{"compound": "β-silicon carbide", "system": "W on the Si site (W_Si), 3C polytype, charge 0, spin 1, about Td symmetry, nucleus: C with 4 Si at 1.89 Å, 3.61 Å from the atom with the most spin, mean of 12 alike", "method": "DD-PBE0 on HSE06 geometries", "isotropic ¹³C hyperfine coupling a [MHz]": -0.23, "axial ¹³C hyperfine coupling b (A∥ = a + 2b) [MHz]": 0.36, "net spin on the atom (in its Voronoi cell) [electrons]": 0.002}
{"compound": "cubic diamond (carbon)", "system": "Mg–O defect pair (Mg_C–O_C), charge 0, spin 1, about Cs symmetry, nucleus: C with 3 C at 1.48 to 1.51 Å and 1 Mg at 1.83 Å, 3.23 Å from the atom with the most spin, mean of 2 alike", "method": "r²SCAN on HSE06 geometries", "remark": "the ground state is unsure; in a test radical the isotropic part was over 25% off the all-electron value", "isotropic ¹³C hyperfine coupling a [MHz]": 11.3, "axial ¹³C hyperfine coupling b (A∥ = a + 2b) [MHz]": 7.82}